Q: What does DFT (PBEsol) give for Nb4Ru3PtSi8 (I-42m) (on the lattice of Nb4Ni3PtSi8)?
A: The density of states N(E) averaged over approximately E_F ± 0.4 eV is 0.674 states/eV per atom.

Task: estimate the PET-MAD-S 1.6 (machine-learned potential) result for Y₂Ni₂CGe₂ (C2/m, No. 12).
Answer: volume per atom 16 Å³ per atom

Task: estimate the r2SCAN meta-GGA result for Ag₂CdSnSe₂Te₂ (C2, No. 5).
Answer: polycrystalline shear modulus in the Voigt-Reuss-Hill approximation 13.14 GPa, Hill-averaged Young's modulus 35.90 GPa, Hill-averaged Poisson ratio 0.366, aggregate compressional wave velocity V_P 3.275 km s⁻¹ and polycrystalline shear wave velocity 1.507 km s⁻¹

Task: estimate the vdW-DF result for InAl₄N₂P₃ (R3m, No. 160) (remark: doubtful: it includes the strain energy of another functional's geometry).
Answer: ΔH_f -0.7 eV per atom

Task: estimate the DD-RSH-CAM result for In₃Al₂PSb₄ (Cm, No. 8) (sheared by +1.5% between the [010] and [001] axes).
Answer: calculated E_g 0.8 eV

Task: estimate the DFT (PBEsol) result for Sn₅Ge₆C (P3m1, No. 156).
Answer: ΔH_f 0.4 eV per atom

Q: What does PET-OMat-S (machine-learned potential) give for Ta₄Co₅ (I4/mmm, No. 139)?
A: The ΔH_f is -0.2 eV per atom.

Task: estimate the r2SCAN meta-GGA result for LaPt₄AuGa₂ (R3̄m, No. 166).
Answer: ΔH_f -0.7 eV per atom

Q: What does PBEsol+SOC give for Mn₂RuGaN (P4/mmm, No. 123)?
A: The density of states N(E) averaged over approximately E_F ± 0.2 eV is 0.859 states/eV per atom, the maximum site-projected spin moment is 2.328 Bohr magnetons and the largest single-atom μ_orb (magnitude) is 0.055 Bohr magnetons.

Q: What does PBEsol+DMFT give for FeIn₂S₄ (I4̄, No. 82)?
A: The maximum long-time d-shell magnetic moment in the paramagnetic phase is 3.422 Bohr magnetons and the largest instantaneous d-electron local moment is 3.488 Bohr magnetons.

Task: estimate the SevenNet-0 (machine-learned potential) result for ScCoZn (Imma, No. 74) (-1% (100) biaxial strain).
Answer: E(ε) − E(0) 1.317 meV atom⁻¹ and direction-averaged in-plane stress σ_ip (positive for tension) -1.428 GPa

Q: What does DFT (PBEsol) give for VPt (Pm3̄m, No. 221)?
A: The magnetization M is 0.9 μB per atom.